Relaxed structures from a DFT study of one Ar atom in amorphous SnO2

They can include metastable forms, forms that only their symmetry keeps from distorting, and reference structures, such as a clean host or a free molecule. Many lattices were held, and may come from another functional. Learned potentials proposed many of the starting structures, and made any amorphous part.

A cell of the film with one added Ar (1 Ar, 70 O and 35 Sn atoms), relaxed in r2SCAN+rVV10:
106
Lattice="11.4006 0.1175 -0.2385 0.1139 10.7982 -0.2036 -0.2348 -0.2068 10.6589" pbc="T T T"
O 4.357 8.167 -0.123
O 7.015 0.774 0.093
O 4.284 4.544 0.096
O 2.999 10.576 0.057
Sn 2.293 8.6 0.174
O 0.336 4.244 0.288
Sn 7.972 7.124 0.251
Sn 2.308 4.883 0.491
Sn 10.54 9.874 0.513
O 9.69 6.02 0.851
O 9.507 2.501 1.049
Sn 0.185 2.414 1.242
O 6.828 8.592 1.155
O 2.231 2.774 1.325
O 7.2 3.388 1.337
O 6.613 6.135 1.302
Sn 3.692 1.299 1.536
Sn 7.212 10.522 1.473
Sn 5.547 4.466 1.606
Sn 5.08 7.585 1.78
O 0.73 8.875 1.824
O 0.066 0.557 1.967
O 9.142 10.014 1.986
O 3.165 8.285 2.051
O 5.281 10.726 2.08
O 1.227 5.809 2.168
O 4.226 5.825 2.281
O 4.786 2.841 2.595
Sn 10.744 5.562 2.664
Sn 8.507 2.869 2.793
O 11.341 3.589 2.751
O 2.867 0.264 3.098
O 7.469 1.031 3.192
Sn 1.759 7.409 3.21
O 9.088 4.739 3.377
Sn 1.057 10.569 3.36
O 11.045 7.377 3.503
Ar 2.514 4.049 3.744
O 5.333 8.388 3.681
O 9.827 1.88 4.003
Sn 4.583 10.248 4.016
O 7.527 6.65 4.087
O 7.144 3.431 4.207
Sn 8.859 0.116 4.332
O 10.847 10.208 4.341
O 1.808 9.031 4.358
Sn 5.221 3.149 4.591
O 1.209 1.401 4.742
O 8.516 9.034 4.739
Sn 11.276 3.13 4.829
O 2.852 6.821 4.845
O 5.294 5.128 4.894
O 4.618 1.304 4.975
O 0.209 5.021 5.155
Sn 7.98 5.052 5.197
Sn 10.413 8.411 5.169
Sn 6.72 7.94 5.332
O 6.054 9.861 5.549
O 3.383 10.254 5.796
O 9.533 3.745 5.858
O 3.747 3.389 5.987
O 8.066 0.83 6.068
Sn 2.788 1.537 6.123
Sn 3.788 5.461 6.165
Sn 2.623 8.364 6.246
O 9.727 6.814 6.271
O 0.686 7.882 6.464
O 1.312 2.94 6.599
O 7.116 6.313 6.617
O 4.612 7.512 6.674
O 7.182 3.77 6.821
Sn 0.304 5.895 7.039
Sn 8.706 2.467 7.195
O 10.131 9.453 7.182
Sn 6.917 10.587 7.22
O 2.279 6.045 7.318
O 10.527 1.581 7.376
O 7.5 8.692 7.442
O 3.999 1.584 7.807
O 11.107 4.412 7.947
O 4.673 4.925 7.963
O 1.578 0.556 8.056
Sn 9.237 7.863 8.107
Sn 6.665 5.14 8.222
O 2.921 8.876 8.29
O 7.416 1.387 8.392
Sn 0.729 2.592 8.465
O 5.332 9.989 8.47
Sn 11.003 -0.032 8.593
O 10.871 6.792 8.649
Sn 4.815 8.023 8.662
O 8.406 5.959 9.043
Sn 3.352 0.075 9.069
Sn 4.257 3.218 9.069
O 9.022 3.339 9.146
O 2.26 3.593 9.251
O 6.231 6.833 9.35
O 6.266 3.562 9.511
Sn 10.15 5.102 9.615
O 9.485 0.072 9.921
O 0.382 9.197 9.921
O 0.257 1.478 10.048
O 8.984 8.306 10.153
O 4.154 1.552 10.339
Sn 7.743 2.206 10.275
O 1.779 6.468 10.385

A cell of the film with one added Ar (1 Ar, 70 O and 35 Sn atoms), relaxed in r2SCAN+rVV10:
106
Lattice="11.4006 0.1175 -0.2385 0.1139 10.7982 -0.2036 -0.2348 -0.2068 10.6589" pbc="T T T"
O 4.443 8.05 -0.178
Sn 2.402 8.511 -0.106
O 4.28 4.424 -0.035
O 3.048 10.493 0.019
O 7.002 0.783 0.121
Sn 7.928 7.2 0.317
O 0.325 4.268 0.363
Sn 2.396 4.879 0.606
Sn 10.527 9.909 0.559
O 9.629 6.024 0.85
O 9.508 2.557 1.122
O 7.25 3.467 1.246
O 6.502 6.136 1.244
Sn 0.19 2.425 1.264
O 6.824 8.595 1.327
O 2.228 2.822 1.369
Sn 3.659 1.305 1.487
Sn 5.51 4.385 1.451
Sn 7.149 10.554 1.522
Sn 4.985 7.569 1.734
O 3.033 8.24 1.889
O 0.084 0.579 1.971
O 0.502 8.881 2.028
O 9.097 10.124 2.014
O 4.067 5.725 2.061
O 5.224 10.716 2.099
O 1.246 5.746 2.212
O 4.887 2.738 2.48
Sn 10.721 5.516 2.518
Sn 8.367 2.897 2.842
O 2.804 0.283 3.079
O 0.057 3.502 3.057
Sn 1.654 7.431 3.145
O 7.386 1.093 3.25
O 9.132 4.705 3.428
Sn 1.02 10.499 3.353
O 11.019 7.186 3.613
O 5.194 8.344 3.648
O 9.79 1.896 3.949
Sn 4.498 10.221 3.994
O 7.612 6.713 4.143
O 3.066 3.684 4.214
O 6.891 3.674 4.188
Sn 8.857 0.129 4.313
O 1.902 8.998 4.337
O 10.84 10.17 4.366
Sn 4.954 3.098 4.536
Ar 5.119 5.776 4.549
O 8.535 9.048 4.704
Sn 11.316 3.063 4.784
O 2.65 6.658 4.768
O 1.095 1.261 4.88
O 4.407 1.295 5.05
Sn 10.389 8.383 5.189
Sn 8.162 5.144 5.27
O 6.123 10.015 5.345
O 0.541 4.894 5.427
Sn 6.715 8.036 5.359
O 9.666 3.71 5.834
Sn 2.628 4.806 5.754
O 3.411 10.092 5.848
O 8.103 0.88 6.057
Sn 2.682 1.217 6.227
Sn 2.702 8.146 6.226
O 9.723 6.735 6.287
O 4.351 3.818 6.508
O 4.743 7.777 6.508
O 0.692 7.893 6.468
O 1.614 2.927 6.613
O 7.097 6.369 6.598
O 7.4 3.908 6.841
Sn 8.774 2.463 7.204
Sn 0.252 6.012 7.242
O 7.549 8.806 7.248
Sn 6.808 10.662 7.153
O 2.272 6.023 7.307
O 10.147 9.389 7.258
O 10.627 1.581 7.357
O 4.029 1.549 7.763
O 11.136 4.405 7.979
O 1.642 0.498 8.054
Sn 6.681 5.241 8.217
Sn 9.092 7.878 8.183
O 7.463 1.369 8.38
O 4.734 5.604 8.4
O 2.912 8.691 8.358
O 5.338 9.896 8.399
Sn 0.793 2.587 8.469
Sn 11.029 -0.055 8.622
Sn 4.806 7.733 8.554
Sn 4.241 3.433 8.74
O 10.79 6.835 8.733
O 8.442 5.897 9.042
Sn 3.496 0.048 9.101
O 9.093 3.266 9.172
O 2.268 3.657 9.179
O 6.243 3.557 9.337
O 6.6 7.245 9.269
Sn 10.145 5.057 9.644
O 9.512 0.119 9.951
O 0.389 9.194 9.995
O 0.319 1.476 10.054
O 8.997 8.336 10.226
O 4.123 1.564 10.311
Sn 7.779 2.168 10.265
O 1.72 6.379 10.336

A cell of the film (70 O and 35 Sn atoms), relaxed in r2SCAN+rVV10:
105
Lattice="11.4006 0.1175 -0.2385 0.1139 10.7982 -0.2036 -0.2348 -0.2068 10.6589" pbc="T T T"
O 1.304 6.508 -0.12
Sn 2.035 8.54 -0.096
O 3.012 10.484 -0.088
Sn 10.021 10.025 0.13
O 4.099 4.716 0.223
O 0.205 4.159 0.388
O 7.94 0.189 0.547
Sn 8.136 7.286 0.471
Sn 2.167 4.747 0.648
O 9.905 6.251 0.958
O 9.575 2.355 1.209
Sn 5.792 4.201 1.168
Sn 0.164 2.289 1.254
O 7.213 2.826 1.33
O 6.881 5.921 1.267
Sn 3.681 1.177 1.42
O 2.155 2.623 1.382
O 6.606 8.37 1.42
O 11.313 0.433 1.542
O 9.12 8.977 1.635
O 1.289 8.742 1.756
Sn 7.36 10.135 1.968
O 3.692 7.37 2.054
O 4.722 2.702 2.236
O 5.35 0.013 2.413
O 1.475 5.481 2.44
Sn 5.564 7.027 2.619
O 11.331 3.46 2.831
O 5.037 5.082 2.825
Sn 10.822 5.452 2.779
Sn 8.515 2.727 2.928
O 2.906 0.201 3.004
Sn 2.014 7.311 3.091
Sn 1.086 10.469 3.167
O 8.989 4.73 3.331
O 7.892 0.71 3.442
O 11.241 7.322 3.373
O 10.75 10.123 3.876
O 5.275 8.544 3.996
Sn 4.959 3.463 4.115
O 7.084 6.723 4.131
Sn 4.661 10.487 4.08
O 7.01 3.318 4.178
O 1.923 8.998 4.227
O 9.775 1.956 4.379
O 8.445 9.056 4.633
O 1.157 1.346 4.686
O 4.557 1.615 4.879
Sn 11.303 3.125 4.899
O 2.945 6.816 4.875
Sn 10.481 8.409 4.907
Sn 9.04 0.194 5.076
O 3.191 3.722 5.135
O 0.204 5.004 5.107
Sn 7.655 5.006 5.201
O 5.456 5.003 5.379
Sn 6.664 8.187 5.515
O 6.075 10.196 5.638
O 3.366 10.441 5.728
Sn 2.763 1.752 5.917
O 9.377 4.036 5.927
O 9.723 6.902 6.022
Sn 2.643 8.498 6.088
Sn 3.669 5.434 6.182
O 0.708 7.92 6.316
O 7.959 1.091 6.507
O 10.199 9.932 6.477
O 1.306 3.025 6.652
O 4.661 7.618 6.665
O 7.305 6.465 6.774
Sn 0.234 5.98 6.939
O 7.069 3.872 7.056
O 10.519 1.831 7.217
O 7.528 8.933 7.31
Sn 8.711 2.786 7.357
O 2.176 5.961 7.375
Sn 6.617 -0.019 7.642
O 3.824 1.816 7.689
Sn 8.828 7.493 7.871
O 1.462 0.636 7.987
O 4.576 4.911 7.967
O 11.051 4.605 8.074
O 2.762 8.997 8.073
Sn 10.979 0.034 8.28
Sn 6.587 5.219 8.433
O 10.745 7.094 8.369
Sn 0.605 2.717 8.514
O 5.174 9.976 8.56
Sn 4.617 8.002 8.665
O 6.719 1.5 8.82
Sn 3.226 0.145 8.905
Sn 4.12 3.304 9.127
O 8.485 5.837 9.193
O 8.942 3.154 9.28
O 6.23 7.006 9.319
O 9.283 0.203 9.367
O 2.144 3.599 9.379
O 6.04 3.791 9.807
Sn 10.565 5.636 9.808
O 8.774 8.317 9.77
O 0.113 9.302 9.826
O 0.125 1.453 9.986
O 4.09 1.552 10.228
O 3.523 7.479 10.16
Sn 7.974 1.797 10.351

A cell of the film (70 O and 35 Sn atoms), relaxed in r2SCAN+rVV10:
105
Lattice="11.4006 0.1175 -0.2385 0.1139 10.7982 -0.2036 -0.2348 -0.2068 10.6589" pbc="T T T"
O 1.665 6.618 -0.08
O 3.039 10.524 -0.046
O 7.066 0.487 0.109
O 4.078 4.758 0.133
Sn 2.369 8.469 0.197
Sn 7.947 7.128 0.253
O 0.206 4.195 0.442
Sn 10.576 9.77 0.511
Sn 2.147 4.837 0.622
O 9.715 6.104 0.912
Sn 5.74 4.185 1.052
O 7.409 3.14 1.178
O 6.667 5.95 1.191
O 9.625 2.23 1.261
Sn 3.669 1.191 1.408
Sn 0.23 2.339 1.353
O 2.219 2.743 1.471
O 6.838 8.376 1.467
Sn 7.235 10.337 1.568
O 1.006 8.764 1.81
O 0.158 0.403 1.937
O 3.489 7.618 2.021
O 9.218 9.852 1.957
O 5.306 10.673 2.075
O 4.883 2.64 2.159
O 1.365 5.547 2.457
Sn 5.462 7.086 2.526
O 4.822 5.135 2.695
O 11.255 3.565 2.833
Sn 10.737 5.541 2.776
Sn 8.486 2.84 2.857
O 2.891 0.241 3.049
O 7.522 0.886 3.24
Sn 1.853 7.332 3.167
O 8.951 4.812 3.409
Sn 1.109 10.565 3.389
O 11.102 7.405 3.461
Sn 4.911 3.503 4.006
O 6.992 6.704 4.02
O 5.17 8.504 3.963
Sn 4.679 10.485 4.023
O 9.789 1.86 4.086
O 6.959 3.395 4.076
O 1.903 9 4.279
O 10.881 10.203 4.366
Sn 8.86 0.114 4.504
O 1.157 1.471 4.649
O 4.595 1.638 4.818
O 8.524 8.978 4.767
Sn 11.206 3.16 4.877
O 2.92 6.833 4.867
O 3.113 3.711 5.019
O 0.166 5.041 5.162
Sn 7.627 4.997 5.15
Sn 10.486 8.398 5.166
O 5.377 4.977 5.311
Sn 6.617 8.075 5.489
O 6.118 10.112 5.528
O 3.36 10.487 5.68
Sn 2.79 1.799 5.849
O 9.413 3.766 5.829
Sn 3.589 5.39 6.105
Sn 2.693 8.523 6.113
O 8.124 0.89 6.21
O 9.75 6.854 6.243
O 0.783 7.864 6.42
O 1.244 2.936 6.628
O 7.239 6.406 6.623
O 4.695 7.664 6.621
O 7.158 3.837 6.946
Sn 0.235 5.893 7.076
O 10.135 9.419 7.208
Sn 8.699 2.592 7.308
O 10.455 1.577 7.442
O 2.177 5.82 7.402
O 7.43 8.806 7.433
Sn 6.773 -0.063 7.468
O 3.768 1.872 7.648
O 4.551 4.923 7.855
O 10.981 4.379 7.977
O 1.439 0.548 8.08
Sn 9.139 7.825 8.051
O 2.89 9.004 8.08
Sn 6.54 5.222 8.241
O 5.247 10.157 8.382
Sn 11.128 10.727 8.402
O 7.314 1.519 8.49
Sn 0.637 2.56 8.489
O 10.768 6.775 8.645
Sn 4.78 8.161 8.595
Sn 3.256 0.176 8.911
Sn 4.032 3.373 9.062
O 8.336 5.883 9.107
O 9.026 3.25 9.31
O 6.243 6.98 9.267
O 2.068 3.606 9.364
O 5.993 3.764 9.645
Sn 10.111 5.094 9.695
O 9.458 0.081 9.939
O 0.36 9.164 9.959
O 0.216 1.456 10.115
O 8.908 8.325 10.091
O 4.032 1.619 10.188
O 3.983 7.835 10.307
Sn 8.129 1.72 10.361

A cell of the film (70 O and 35 Sn atoms), relaxed in r2SCAN+rVV10:
105
Lattice="10.9982 0.0395 -0.393 0.0413 11.0109 -0.1731 -0.3958 -0.1742 11.2457" pbc="T T T"
Sn 7.733 5.014 -0.211
Sn 5.091 8.838 -0.186
O 4.225 10.717 -0.164
Sn 1.056 2.131 0.139
O 2.041 6.351 0.115
O 8.097 6.835 0.454
O 9.646 8.79 0.707
Sn 7.638 1.904 0.753
O 3.466 4.22 0.76
O 1.905 8.907 0.871
O 7.702 10.966 0.896
O 5.677 2.203 1.04
O 5.014 7.006 1.043
O 1.208 0.367 1.089
Sn 1 5.092 1.26
Sn 3.12 10.791 1.531
O 7.747 4.012 1.559
O 10.278 5.531 1.658
O 4.67 9.417 1.787
O 1.044 3.067 1.877
Sn 0.311 9.617 1.932
Sn 9.333 7.263 2.097
O 10.02 0.066 2.559
O 3.667 1.499 2.64
Sn 4.436 7.766 2.845
Sn 7.987 10.616 2.82
O 7.728 1.883 2.9
O 2.067 5.083 2.971
O 7.826 8.567 2.978
O 1.993 10.184 3.083
Sn 5.581 2.098 3.345
O -0.073 8.167 3.307
Sn 2.396 3.068 3.42
Sn 8.403 3.985 3.479
O 8.407 6.041 3.495
O 2.587 7.552 3.492
O 6.042 0.034 3.62
O 10.186 3.046 3.725
O 4.235 3.697 3.841
O 5.645 6.595 3.897
Sn 10.528 1.01 4.248
O 6.588 3.726 4.267
O 1.555 1.568 4.4
O 4.329 9.013 4.497
Sn 1.843 6.112 4.677
Sn 7.417 7.382 4.678
Sn 2.285 9.303 4.836
O 8.779 0.023 4.885
Sn 5.244 4.984 5.125
O 1.804 4.011 5.308
Sn 5.339 10.545 5.308
O 5.158 1.588 5.364
O -0.009 5.863 5.431
O 0.744 10.541 5.44
O 9.136 8.023 5.475
O 8.827 4.138 5.631
O 6.832 9.164 5.608
O 3.498 5.845 5.889
O 1.595 7.796 5.93
Sn -0.18 3.875 5.999
O 6.792 6.007 6.123
O 3.348 10.656 6.087
Sn 1.849 1.086 6.405
Sn 8.662 9.808 6.374
O -0.068 1.913 6.455
Sn -0.169 7.365 6.867
O 4.997 4.123 6.962
O 10.567 9.317 7.001
O 3.184 2.376 7.115
O 6.144 0.218 7.287
Sn 5.31 2.146 7.323
Sn 2.933 4.38 7.314
Sn 7.966 4.869 7.373
O 9.585 6.154 7.465
O 9.149 0.392 7.731
O 0.925 4.309 7.7
O 7.126 2.935 7.792
O 7.955 8.961 8.224
O 1.469 0.697 8.341
O 9.492 3.709 8.271
O 0.972 6.829 8.592
O 4.597 9.71 8.836
Sn 8.596 1.993 8.878
Sn 6.517 10.193 8.889
Sn -0.078 10.538 8.896
O 4.629 1.612 9.225
Sn -0.173 5.145 9.221
O 7.612 5.746 9.216
O 3.207 4.434 9.299
Sn 3.112 0.054 9.406
O 1.702 9.642 9.444
O 10.3 9.065 9.706
O 10.286 1.186 9.83
O 7.263 0.802 9.895
O 3.428 7.5 10.035
Sn 8.585 7.843 10.117
O 10.187 6.523 10.228
Sn 1.112 7.903 10.329
O 6.576 8.753 10.388
O 2.471 1.646 10.659
O 8.206 2.986 10.658
O 5.396 4.496 10.665
Sn 4.125 2.844 10.807
O 0.286 3.875 10.762
Sn 3.59 5.677 10.915

A cell of the film with one added Ar (1 Ar, 70 O and 35 Sn atoms), relaxed in r2SCAN+rVV10:
106
Lattice="10.9982 0.0395 -0.393 0.0413 11.0109 -0.1731 -0.3958 -0.1742 11.2457" pbc="T T T"
Sn 7.74 5.009 -0.225
Sn 5.086 8.886 -0.161
O 4.206 10.759 -0.126
Sn 1.041 2.13 0.144
O 2.024 6.355 0.118
O 8.098 6.832 0.437
Sn 7.64 1.901 0.749
O 9.639 8.788 0.708
O 3.469 4.247 0.762
O 1.896 8.915 0.887
O 7.684 10.959 0.891
O 5.679 2.213 1.045
O 5.027 7.025 1.044
O 1.196 0.373 1.101
Sn 0.999 5.088 1.258
O 7.755 4.005 1.548
Sn 3.098 10.794 1.556
O 10.276 5.518 1.655
O 4.657 9.429 1.81
O 1.046 3.068 1.879
Sn 0.302 9.606 1.942
Sn 9.329 7.25 2.083
O 10.016 0.055 2.562
O 3.662 1.497 2.648
Sn 4.434 7.765 2.85
Sn 7.988 10.612 2.815
O 7.741 1.868 2.889
O 2.075 5.082 2.962
O 7.825 8.561 2.969
O 1.974 10.182 3.102
Sn 5.58 2.086 3.335
O -0.079 8.145 3.305
Sn 2.39 3.064 3.427
Sn 8.415 3.97 3.467
O 8.408 6.028 3.477
O 2.582 7.559 3.489
O 6.045 0.029 3.623
O 10.197 3.03 3.712
O 4.236 3.685 3.829
O 5.645 6.594 3.893
O 6.593 3.704 4.239
Sn 10.529 1 4.252
O 1.557 1.554 4.403
O 4.33 9.005 4.51
Sn 1.829 6.111 4.658
Sn 7.428 7.374 4.661
Sn 2.289 9.3 4.85
O 8.779 0.014 4.885
Sn 5.253 4.964 5.096
O 1.791 3.997 5.293
Sn 5.344 10.541 5.312
O 5.163 1.583 5.367
O -0.013 5.859 5.425
O 9.141 8.017 5.473
O 0.743 10.533 5.455
O 8.838 4.102 5.618
O 6.836 9.153 5.61
O 3.489 5.81 5.835
O 1.606 7.784 5.937
Sn -0.174 3.865 5.994
O 6.851 5.942 6.048
O 3.35 10.653 6.094
Sn 1.851 1.085 6.41
Sn 8.665 9.799 6.373
O -0.068 1.905 6.456
O 5.005 4.122 6.944
Sn -0.163 7.358 6.867
O 10.566 9.308 7.007
O 3.186 2.381 7.114
O 6.137 0.21 7.297
Sn 5.31 2.146 7.324
Sn 2.94 4.386 7.305
Sn 7.985 4.845 7.357
O 9.594 6.139 7.453
O 9.145 0.382 7.732
O 0.934 4.318 7.691
O 7.133 2.923 7.782
Ar 5.074 7.219 7.84
O 7.957 8.959 8.235
O 1.462 0.715 8.347
O 9.511 3.694 8.257
O 0.974 6.838 8.599
Sn 8.602 1.99 8.874
O 4.591 9.778 8.899
Sn 6.523 10.199 8.903
Sn -0.079 10.538 8.895
O 4.628 1.649 9.235
Sn -0.166 5.146 9.22
O 7.621 5.717 9.195
O 3.212 4.487 9.29
Sn 3.097 0.101 9.439
O 1.7 9.671 9.461
O 10.305 9.064 9.71
O 10.279 1.179 9.834
O 7.266 0.809 9.898
O 3.362 7.566 10.115
Sn 8.592 7.846 10.114
O 10.174 6.514 10.224
Sn 1.126 7.919 10.336
O 6.564 8.754 10.391
O 2.462 1.69 10.66
O 8.214 2.982 10.652
O 5.394 4.52 10.669
Sn 4.131 2.871 10.819
O 0.283 3.872 10.76
Sn 3.584 5.707 10.923

A cell of the film with one added Ar (1 Ar, 70 O and 35 Sn atoms), relaxed in r2SCAN+rVV10:
106
Lattice="10.9982 0.0395 -0.393 0.0413 11.0109 -0.1731 -0.3958 -0.1742 11.2457" pbc="T T T"
Sn 7.757 4.911 -0.22
Sn 5.205 8.876 -0.153
O 4.214 10.725 -0.062
Sn 1.096 2.217 0.051
O 2.304 6.533 0.055
O 8.519 6.555 0.535
O 3.503 4.346 0.595
O 9.661 8.714 0.733
Sn 7.67 1.837 0.817
O 5.263 6.83 0.839
O 1.79 8.962 0.851
O 1.167 0.473 0.998
O 7.547 10.901 0.977
O 5.714 2.226 1.164
Sn 1.506 5.15 1.201
Sn 3.052 10.618 1.537
O 7.903 3.883 1.562
Sn 0.143 9.87 1.716
O 1.259 3.203 1.837
O 4.459 9.068 1.825
Sn 9.526 7.274 2.21
O 0.215 5.967 2.539
Sn 4.132 7.163 2.466
O 9.873 0.162 2.584
O 3.643 1.349 2.611
O 2.849 5.538 2.721
O 7.904 8.493 2.925
Sn 7.861 10.549 2.91
O 7.603 1.777 3.016
O 1.704 10.365 2.962
Sn 5.536 1.953 3.429
Sn 2.38 2.784 3.437
O 8.446 5.974 3.414
O -0.072 8.527 3.419
Sn 8.3 3.9 3.545
O 5.905 10.883 3.525
O 10.053 2.936 3.665
O 2.749 7.775 3.732
O 5.473 6.575 3.839
O 4.14 3.442 3.976
O 6.44 3.774 4.128
Sn 1.588 6.133 4.337
Sn 10.407 0.972 4.387
O 1.47 1.463 4.512
Sn 7.316 7.305 4.547
O 1.45 4.109 4.639
Sn 1.645 9.22 4.556
O 8.718 10.931 4.764
O 10.814 5.881 4.986
Sn 5.114 4.953 5.077
O 3.293 10.327 5.128
O 6.569 8.972 5.422
O 5.432 1.535 5.519
Sn 10.769 3.877 5.459
O 8.956 8 5.496
Sn 5.269 10.515 5.534
O 8.748 4.06 5.627
O 3.253 5.679 5.648
O 0.613 10.546 5.627
O 1.4 7.713 5.825
O 6.744 5.932 6.019
Sn 2.064 0.889 6.392
Sn 10.701 7.36 6.431
O -0.095 1.947 6.47
Sn 8.456 9.759 6.453
O 3.055 2.606 6.768
O 4.959 4.23 6.995
Ar 4.306 7.878 7.107
O 10.425 9.229 7.055
O 6.684 10.813 7.118
Sn 2.861 4.528 7.252
O 3.987 0.345 7.39
Sn 5.118 2.217 7.392
Sn 7.897 4.838 7.361
O 0.87 4.373 7.516
O 9.507 6.139 7.492
O 9.183 0.354 7.745
O 7.048 2.893 7.815
O 1.507 0.729 8.312
O 9.446 3.725 8.299
O 8.034 8.72 8.321
O 0.974 6.821 8.534
Sn 8.59 1.96 8.839
Sn -0.025 10.559 8.81
Sn 6.755 10.074 9.041
Sn -0.165 5.141 9.148
O 3.118 4.523 9.176
O 4.85 9.745 9.189
O 4.747 1.73 9.349
O 7.61 5.739 9.257
O 1.802 9.636 9.337
Sn 3.25 0.066 9.359
O 10.354 1.274 9.735
O 10.361 9.2 9.8
O 3.605 7.589 9.936
O 7.414 0.717 10.005
Sn 8.658 7.71 10.13
O 10.35 6.566 10.198
Sn 1.118 7.955 10.261
O 6.752 8.6 10.546
O 2.518 1.68 10.613
O 8.211 2.92 10.645
O 5.443 4.391 10.558
Sn 3.771 5.723 10.613
O 0.367 3.995 10.772
Sn 4.184 2.784 10.949

A cell of the film with one added Ar (1 Ar, 70 O and 35 Sn atoms), relaxed in r2SCAN+rVV10:
106
Lattice="10.9982 0.0395 -0.393 0.0413 11.0109 -0.1731 -0.3958 -0.1742 11.2457" pbc="T T T"
Sn 5.226 8.786 -0.282
O 9.543 2.312 -0.106
Sn 7.211 5.385 -0.065
O 4.33 10.724 -0.011
Sn 0.703 2.145 0.247
O 2.253 6.466 0.204
O 5.626 6.705 0.352
O 3.52 4.314 0.634
O 8.488 6.718 0.577
Sn 7.792 1.818 0.82
O 9.761 8.774 0.787
O 1.842 8.995 0.926
O 7.62 10.887 0.974
O 1.046 0.409 1.185
O 5.777 2.189 1.171
O 7.893 3.971 1.28
Sn 1.431 5.062 1.298
Sn 3.032 10.762 1.476
O 4.622 9.003 1.657
O 1.096 3.128 1.951
Sn 0.282 9.751 2.016
Sn 9.562 7.287 2.229
O 9.917 0.145 2.602
O 3.643 1.466 2.592
O 0.12 5.875 2.612
Sn 7.941 10.516 2.873
O 7.726 1.873 2.954
O 2.597 5.017 2.968
Sn 4.313 7.688 3.02
O 7.889 8.475 2.99
O 2.052 10.229 3.123
O 10.879 8.517 3.16
Sn 5.573 1.992 3.364
Sn 8.345 3.92 3.385
O 8.487 5.959 3.421
O 2.407 7.57 3.403
O 5.979 10.916 3.393
Sn 2.405 2.98 3.483
O 10.1 3.033 3.76
O 5.661 6.486 3.759
O 6.476 3.845 3.942
O 4.195 3.344 4.206
Sn 10.439 0.985 4.33
O 1.455 1.526 4.401
Sn 1.557 6.04 4.414
Sn 7.434 7.293 4.641
O 4.262 8.891 4.591
Sn 2.172 9.247 4.844
O 8.709 -0.032 4.939
Sn 5.203 4.913 5.093
O 1.588 4.007 5.191
Sn 5.325 10.488 5.339
O 5.518 1.52 5.436
O -0.167 5.833 5.469
O 9.094 7.944 5.525
O 6.808 9.111 5.542
O 0.707 10.528 5.475
Sn 10.671 3.886 5.634
O 3.393 5.738 5.641
O 8.684 4.03 5.751
O 1.539 7.674 5.878
O 3.353 10.678 5.942
O 6.794 5.931 6.042
Sn 1.858 1.078 6.367
Sn 8.609 9.732 6.408
O -0.113 1.875 6.509
O 3.204 2.42 6.944
Sn -0.189 7.303 6.908
O 5.023 4.142 6.973
O 10.553 9.282 6.973
Sn 2.843 4.402 7.12
O 6.036 0.148 7.401
Sn 5.325 2.155 7.388
Sn 7.895 4.864 7.5
Ar 4.795 7.445 7.506
O 9.54 6.134 7.576
O 0.824 4.287 7.657
O 9.005 0.286 7.863
O 7.13 2.912 7.983
O 1.658 0.503 8.232
O 7.905 8.892 8.175
O 9.379 3.795 8.566
O 0.966 6.851 8.617
Sn -0.008 10.506 8.816
Sn 8.709 1.956 9.021
Sn 6.65 10.233 8.959
O 3.006 4.644 9.055
O 4.721 9.746 9.094
O 4.471 1.623 9.25
Sn -0.125 5.137 9.275
O 7.484 5.861 9.334
Sn 3.122 0.051 9.549
O 1.701 9.671 9.588
O -0.305 1.329 9.723
O 10.269 9.119 9.703
O 7.169 0.961 9.989
O 3.366 7.61 10.058
Sn 8.683 7.811 10.189
O 10.348 6.579 10.293
O 5.34 4.14 10.367
Sn 1.107 7.91 10.403
O 6.779 8.762 10.444
Sn 3.64 5.662 10.598
O 0.395 3.951 10.845
O 2.352 1.563 10.871
Sn 4.089 2.641 11.015
